Calculated properties

At the GGA-PBEsol level, Mg2Cd2S3Se (Cmm2) shows a B_0 of 57 GPa.

According to HSE06, Ba2RuCdN (P4/mmm) (fixed Ba2RuZnN cell) has a B_0 of 66 GPa.

According to MACE-MPA-0 (machine-learned potential), Ta2Pd2GeSi (Pmc21) has a B_0 of 206 GPa.

At the SevenNet-l3i5 (machine-learned potential) level, Be2CuInTe4 (I-42m) shows a B_0 of 46 GPa.

At the r²SCAN level, Rb4IrS4 (C2/m) (fixed Cs4IrS4 cell) shows a B_0 of 10 GPa.

At the SevenNet-l3i5 (machine-learned potential) level, Hf4Fe3Zn (P4/mmm) shows a B_0 of 159 GPa.

According to GGA-PBEsol, Sr2Zn2GeSn (P-6m2) has a B_0 of 46 GPa.

According to MACE-MPA-0 (machine-learned potential), FePt4Pd3 (I4/mmm) has a B_0 of 215 GPa.

At the SevenNet-l3i5 (machine-learned potential) level, Ba2CoNi3P8 (P-4m2) shows a B_0 of 93 GPa.

According to PET-OMat-S (machine-learned potential), Ba4CuAuBi2 (P4/mmm) has a B_0 of 27 GPa.

At the PET-OMAD-S (machine-learned potential) level, Sr2Ca2Sb2S (I4/mmm) shows a B_0 of 40 GPa.

At the PET-OMAD-S (machine-learned potential) level, LaTa2Ge2 (I4/mmm) shows a B_0 of 112 GPa.

At the PET-OMat-S (machine-learned potential) level, AgCu8In3 (R3m) shows a B_0 of 104 GPa.

At the PET-OMat-S+D3(BJ) (machine-learned potential) level, TiGeO4 (I4_1/amd) shows a B_0 of 209 GPa.

According to MACE-MPA-0 (machine-learned potential), Zr2PdLi3Al2 (P3m1) has a B_0 of 46 GPa.

At the PET-OMat-S (machine-learned potential) level, Pd5Hg (C2/m) shows a B_0 of 146 GPa.

According to MACE-MPA-0 (machine-learned potential), InGa4Al2Sb7 (R3m) has a B_0 of 48 GPa.

At the GGA-PBEsol level, LaScO (P4/nmm) shows a B_0 of 53 GPa.

At the GGA-PBEsol level, TaNi4Al5 (P4/mmm) shows a B_0 of 172 GPa.

At the r²SCAN level, Mg6SnSiO2 (P4/mmm) shows a B_0 of 85 GPa.

According to HSE06, Cu6AlGe (P4/mmm) has a B_0 of 126 GPa.

According to MACE-MPA-0+D3(BJ) (machine-learned potential), Hg3GeO4 (P1) has a B_0 of 30 GPa.

According to PET-OMat-S (machine-learned potential), V2Cr3 (I4/mmm) has a B_0 of 213 GPa.

According to PET-OMat-S (machine-learned potential), Al3RhCo4Ir4 (P2/m) has a B_0 of 193 GPa.

According to HSE06, CaAl2Bi2 (P63/mmc) (on the lattice of CaIn2Bi2) has a B_0 of 24 GPa.

According to PET-MAD-S 1.6 (machine-learned potential), Sn2Pb11Si (R3m) has a B_0 of 34 GPa.

According to PET-OMAD-S (machine-learned potential), Cu2HgSnS2Se2 (C2) has a B_0 of 65 GPa.

At the PET-OMat-S (machine-learned potential) level, Ni3Sn2Bi (Cmcm) shows a B_0 of 104 GPa.

At the r2SCAN+D3(BJ) level, PtV2SnS8 (P2/m) shows a B_0 of 44 GPa.

At the GGA-PBEsol level, ThSeF2 (Pmmn) shows a B_0 of 115 GPa.

At the GAM level, CdSnTe2 (P4/mmm) shows a B_0 of 31 GPa.

At the PET-OMAD-S (machine-learned potential) level, Ca3Cd2AsP3 (Cm) shows a B_0 of 54 GPa.